DFT results

Sc3NiIn (space group P63/mmc) / r2SCAN / mean Bader basin volume (Sc): 13.8 Å³ / mean Bader basin volume (Ni): 22.2 Å³ / mean Bader basin volume (In): 42.5 Å³
Ni2RhSe4 (space group P-1) / r2SCAN / mean Bader basin volume (Ni): 11.5 Å³ / mean Bader basin volume (Rh): 15.6 Å³ / mean Bader basin volume (Se): 21.2 Å³
Ba5Zn6 (space group Cmmm) / r2SCAN / mean Bader basin volume (Ba): 34.7 Å³ / mean Bader basin volume (Zn): 31.9 Å³
BaCaMgTe3 (space group Cmcm) / r2SCAN+rVV10 / mean Bader basin volume (Ba): 29.4 Å³ / mean Bader basin volume (Ca): 14.7 Å³ / mean Bader basin volume (Mg): 7.1 Å³ / mean Bader basin volume (Te): 51.2 Å³
C5H9BrI5N5O (space group P-1) / r2SCAN+rVV10 / mean Bader basin volume (C): 7.4 Å³ / mean Bader basin volume (H): 3.2 Å³ / mean Bader basin volume (O): 18.4 Å³ / mean Bader basin volume (N): 15.2 Å³ / mean Bader basin volume (I): 46.3 Å³ / mean Bader basin volume (Br): 43.3 Å³
La8Mg2In (space group C2/m) / r2SCAN / mean Bader basin volume (La): 34.1 Å³ / mean Bader basin volume (Mg): 30.8 Å³ / mean Bader basin volume (In): 44.0 Å³
ReO3F (space group P2/c) / r2SCAN+rVV10 / mean Bader basin volume (Re): 9.2 Å³ / mean Bader basin volume (O): 15.0 Å³ / mean Bader basin volume (F): 13.3 Å³
MgPd2In (space group P4/mmm) / r2SCAN / mean Bader basin volume (Mg): 5.6 Å³ / mean Bader basin volume (Pd): 21.9 Å³ / mean Bader basin volume (In): 16.9 Å³
AgZnCrF6 (space group P-31c) / r2SCAN+U / mean Bader basin volume (Ag): 20.2 Å³ / mean Bader basin volume (Zn): 8.8 Å³ / mean Bader basin volume (Cr): 7.5 Å³ / mean Bader basin volume (F): 14.3 Å³
La2ZrRh4Ge3 (space group P-4m2) / r2SCAN / mean Bader basin volume (La): 21.1 Å³ / mean Bader basin volume (Zr): 14.9 Å³ / mean Bader basin volume (Rh): 20.8 Å³ / mean Bader basin volume (Ge): 17.5 Å³
Sc3AsS2 (space group P-3m1) / r2SCAN / mean Bader basin volume (Sc): 10.9 Å³ / mean Bader basin volume (As): 28.4 Å³ / mean Bader basin volume (S): 25.4 Å³
Rb5GeP3 (space group Pnma) / r2SCAN+rVV10 / mean Bader basin volume (Rb): 28.8 Å³ / mean Bader basin volume (Ge): 20.9 Å³ / mean Bader basin volume (P): 41.9 Å³
La2Mg4IrAg (space group Amm2) / r2SCAN / mean Bader basin volume (La): 26.8 Å³ / mean Bader basin volume (Mg): 12.9 Å³ / mean Bader basin volume (Ir): 46.3 Å³ / mean Bader basin volume (Ag): 40.8 Å³
CoPd2Au (space group P4/mmm) / r2SCAN / mean Bader basin volume (Co): 10.8 Å³ / mean Bader basin volume (Pd): 15.4 Å³ / mean Bader basin volume (Au): 17.2 Å³
Sc2Ni6P5 (space group I4/mmm) / r2SCAN / mean Bader basin volume (Sc): 10.5 Å³ / mean Bader basin volume (Ni): 11.1 Å³ / mean Bader basin volume (P): 15.3 Å³
Cu5Al2Te7 (space group C2) / r2SCAN+rVV10 / mean Bader basin volume (Cu): 16.4 Å³ / mean Bader basin volume (Al): 8.8 Å³ / mean Bader basin volume (Te): 37.7 Å³
HgSnGeO5 (space group C2/c) / r2SCAN / mean Bader basin volume (Hg): 19.0 Å³ / mean Bader basin volume (Sn): 9.7 Å³ / mean Bader basin volume (Ge): 8.0 Å³ / mean Bader basin volume (O): 14.1 Å³
Ca7Tl2PbN2 (space group Cmmm) / r2SCAN / mean Bader basin volume (Ca): 15.1 Å³ / mean Bader basin volume (Tl): 46.5 Å³ / mean Bader basin volume (Pb): 53.8 Å³ / mean Bader basin volume (N): 20.6 Å³
CaScNpO6 (space group P-31c) / r2SCAN / mean Bader basin volume (Ca): 12.6 Å³ / mean Bader basin volume (Sc): 8.5 Å³ / mean Bader basin volume (Np): 13.3 Å³ / mean Bader basin volume (O): 15.4 Å³
KTl2PaI8 (space group P2/m) / r2SCAN+rVV10 / mean Bader basin volume (K): 22.6 Å³ / mean Bader basin volume (Tl): 34.9 Å³ / mean Bader basin volume (Pa): 20.9 Å³ / mean Bader basin volume (I): 53.9 Å³
Y3Ru2Ga (space group P4/mmm) / r2SCAN / mean Bader basin volume (Y): 15.1 Å³ / mean Bader basin volume (Ru): 26.1 Å³ / mean Bader basin volume (Ga): 26.4 Å³
Hf3CoGe3 (space group C2/m) / r2SCAN / mean Bader basin volume (Hf): 14.7 Å³ / mean Bader basin volume (Co): 14.4 Å³ / mean Bader basin volume (Ge): 19.8 Å³
La3CoSiS7 (space group P63) / r2SCAN / mean Bader basin volume (La): 20.6 Å³ / mean Bader basin volume (Co): 11.8 Å³ / mean Bader basin volume (Si): 5.4 Å³ / mean Bader basin volume (S): 26.8 Å³
Sc3MgO (space group Cm) / r2SCAN / mean Bader basin volume (Sc): 22.4 Å³ / mean Bader basin volume (Mg): 18.5 Å³ / mean Bader basin volume (O): 13.4 Å³
C7H7NO3 (space group P-1) / r2SCAN+rVV10 / mean Bader basin volume (C): 9.5 Å³ / mean Bader basin volume (H): 5.3 Å³ / mean Bader basin volume (O): 15.6 Å³ / mean Bader basin volume (N): 6.8 Å³
Sc2NiPdBi2 (space group Pm) / r2SCAN / mean Bader basin volume (Sc): 12.1 Å³ / mean Bader basin volume (Ni): 18.1 Å³ / mean Bader basin volume (Pd): 23.4 Å³ / mean Bader basin volume (Bi): 31.1 Å³
YScCu2 (space group P4/mmm) / r2SCAN / mean Bader basin volume (Y): 15.8 Å³ / mean Bader basin volume (Sc): 12.5 Å³ / mean Bader basin volume (Cu): 23.6 Å³
Zr2Nb3Ga4 (space group P21/c) / r2SCAN / mean Bader basin volume (Zr): 15.8 Å³ / mean Bader basin volume (Nb): 17.0 Å³ / mean Bader basin volume (Ga): 19.6 Å³
PdSe (space group P4_2/mmc) / r2SCAN / mean Bader basin volume (Pd): 20.9 Å³ / mean Bader basin volume (Se): 22.8 Å³
BiTi2TaO8 (space group C2/m) / r2SCAN / mean Bader basin volume (Bi): 17.1 Å³ / mean Bader basin volume (Ti): 7.7 Å³ / mean Bader basin volume (Ta): 9.0 Å³ / mean Bader basin volume (O): 14.0 Å³
MgVCo2 (space group P4/mmm) / r2SCAN / mean Bader basin volume (Mg): 5.6 Å³ / mean Bader basin volume (V): 9.9 Å³ / mean Bader basin volume (Co): 18.3 Å³
Zr2PdPtCu2Al2 (space group P-4m2) / r2SCAN / mean Bader basin volume (Zr): 13.1 Å³ / mean Bader basin volume (Pd): 22.8 Å³ / mean Bader basin volume (Pt): 26.4 Å³ / mean Bader basin volume (Cu): 15.8 Å³ / mean Bader basin volume (Al): 10.0 Å³